| Formula | Symmetry | System | Theory | Remark | Result | experiment |
|---|---|---|---|---|---|---|
| inverse Heusler Fe2NiGa | - | - | HSEsol | - | min. optical phonon freq. at Γ (imag. as negative) 211.1 cm⁻¹ | - |
| monoclinic TiGeN2O | No. 9 | - | SevenNet-0 (machine-learned potential) | - | E_form -1.24 eV atom⁻¹ | - |
| rock-salt GaN | Fm-3m | - | PBEsol on HSE06 bands with spin–orbit coupling | - | mean mobility of electrons over crystal directions at 300 K 894.8 cm²/(V s); electron mobility along the stress direction at 300 K 894.8 cm²/(V s); average electron mobility perpendicular to the stress at 300 K 894.8 cm²/(V s); Tr(μh)/3 at T = 300 K 81.45 cm²/(V s); hole mobility along the stress direction at 300 K 81.45 cm²/(V s); average hole mobility perpendicular to the stress at 300 K 81.45 cm²/(V s) | GaN (2H, P63mc): electron mobility = 900 cm²/(V s) (300 K, donor density 1e16 cm-3); GaN (wurtzite, P63mc): hole mobility = 30 cm²/(V s) |
| IrC | P63/mmc | - | r²SCAN | - | atomic volume 10.1 A^3/atom | - |
| ZrAgSn | I4mm | on the lattice of ZrAgAl | r2SCAN+D3(BJ)-ATM | - | calculated VBM–CBM gap 0.00 eV | - |
| monoclinic InAl3N3P | No. 6 | biaxially strained by -1.5% in the (001) plane | r2SCANh | - | calculated VBM–CBM gap 0.71 eV | - |
| NaLiCdO2 | P3m1 | - | GGA-PBEsol | doubtful | mean clamped-ion dielectric constant 4.504; mean long-wavelength refractive index 2.122 | - |
| CsKRb2Mg4P4 | I4mm | - | PET-OMat-S (machine-learned potential) | - | min. optical phonon freq. at Γ (imag. as negative) 61.83 cm⁻¹ | - |